DFT results

r²SCAN+U gives FeO(OH) (Cm) a formation energy per atom of -1.35 eV per atom. In experiments on FeO(OH) (goethite (α), Pnma), the formation enthalpy is -559.3 kJ/mol (298 K).
PBE0 predicts that SrGe(BO3)2 (R-3) has a theoretical bandgap of 7.29 eV.
r2SCAN meta-GGA gives Cu$_{4}$NaS$_{3}$ (R$\bar{3}$m) a cell volume per atom of 16.0 Å^3/atom.
r²SCAN+rVV10 predicts that Li$_{3}$SbS$_{3}$ (R3c) has a cell volume per atom of 19.5 Å^3/atom.
vdW-DF3-opt2 predicts that Er$_{2}$Cl$_{3}$ (C2/m) (remark: 4f moments left out) has a magnetization M of 0.00 Bohr magnetons per atom.
HSE06 hybrid DFT predicts that Ag2BiSbS4 (R-3m) has a theoretical bandgap of 0.74 eV.
r²SCAN+U+rVV10 gives Mn$_{4}$O$_{11}$As$_{2}$ (P$\bar{1}$) a volumetric mass density of 4.78 g/cm^3 and an energy relative to the most stable decomposition products of 31 meV atom⁻¹.
r2SCAN meta-GGA gives In$_{7}$NbS$_{2}$ (P$\bar{6}$m2) a cell volume per atom of 24.2 Å^3/atom.
HSE06 hybrid DFT gives AuPtTlS$_{2}$ (Pnma) a theoretical bandgap of 0.79 eV.
r2SCAN meta-GGA gives Ir$_{2}$Rh$_{5}$Li$_{7}$B$_{4}$ (Cmmm) a volumetric mass density of 7.41 g/cm^3, an energy relative to the most stable decomposition products of 37 meV atom⁻¹, an atomization energy per atom of 4.73 eV per atom and a N(E$_{F}$) of 0.26 per eV per atom.
HSE06 hybrid DFT gives LuAsO4 (P2/c) a theoretical bandgap of 4.53 eV.
r²SCAN+U predicts that FeCrO3(PO4) (P21) has a magnetization M of 0.00 Bohr magnetons per atom.
r²SCAN+U+rVV10 gives NiCoO$_{4}$H$_{2}$ (P1) a volumetric mass density of 4.86 g/cm^3 and an energy relative to the most stable decomposition products of 28 meV atom⁻¹.
DFT (PBEsol) predicts that Pm$_{2}$O$_{3}$ (C2/m) has a cell volume per atom of 15.0 Å^3/atom.
r2SCAN meta-GGA gives europium iron arsenide (No. 139) a shear modulus μ of 34 GPa and a Young modulus of 86 GPa.
r²SCAN+rVV10 gives HgAg$_{2}$Br$_{4}$ (I$\bar{4}$) a volumetric mass density of 5.80 g/cm^3, an energy relative to the most stable decomposition products of 55 meV atom⁻¹ and an atomization energy per atom of 2.28 eV per atom.